Q: What does r2SCAN0 give for Sr₈Ca₇AgO₁₆ in C2/m?
A: The formation energy from the elements is -2.82 eV/atom.

Task: estimate the r2SCAN+U result for Rb8MnW3O16 in Pm.
Answer: formation energy from the elements -2.14 eV/atom

Q: What does r2SCAN+rVV10 give for KBa₂BiI₂ in P3̄m1?
A: The formation energy from the elements is -1.62 eV/atom.

Task: estimate the r2SCAN meta-GGA result for Co₈Al₁₂Ge₃Si in R3̄m.
Answer: formation energy from the elements -0.33 eV/atom